formula & case & theory & shortest nonbonded distance from adsorbate H to surface H [Å] \\
\hline
SiH$_{3}$(NiPr$_{2}$) at the β-Si$_{3}$N$_{4}$(0001) surface with F and NH densities of 6.0 and 6.0 per nm² & non-dissociative adsorption, θ = 0.67 nm⁻² & r2SCAN+rVV10 & 2.05 \\